r2SCAN gives interstitial O near the interface of amorphous ZrO2 on amorphous Al2O3 (5.1 Å into the amorphous Al2O3 from interface 2, bonded to 2 O at charge +2, bonded to 3 Al at charge -2) (remark: one site in one model; one charge is only metastable; the glass itself may hold the carrier; the defect moves or rebonds away from this site; its depth differs with its charge; the same calculation in HSE06 missed its lab check) a thermodynamic transition level ε(+2/0) relative to the valence band maximum of amorphous ZrO2 of 0.33 eV and a thermodynamic transition level ε(+1/0) relative to the valence band maximum of amorphous ZrO2 of 0.22 eV.